First-principles data

compound & system & method & mean distance from B to 3 Si neighbours (for the defect's B, 64-site cell, one k-point) [Å] \\
\hline
c-silicon & nearest-neighbor B$_\text{Si}$–Te$_\text{Si}$ pair, defect charge +1, point group C3v & PBEsol at r²SCAN's lattice & 2.078 \\